Simulation summary

formula, symmetry, method, bulk modulus [GPa]
ordered Ga₀.₈Al₀.₂As, I4̄m2, GFN1-xTB (tight binding), 55